Simulation summary

With PBEsol on HSE06 geometries, we obtain for a defect pair of an O-site vacancy and a substitutional W impurity at the Hf site in baddeleyite-type HfO2 (charge 0, spin 1, on the O site with 4 Hf at a mean 2.20 Å, about C1 symmetry, nucleus: Hf with 6 O at 2.01 to 2.27 Å, 3.32 Å from the atom with the most spin) (remark: hardly checked against measurements for such a metal; the isotropic part lacks core polarization) an isotropic ¹⁷⁷Hf hyperfine coupling a of -7.09 MHz and an axial ¹⁷⁷Hf hyperfine coupling b (A∥ = a + 2b) of -0.65 MHz.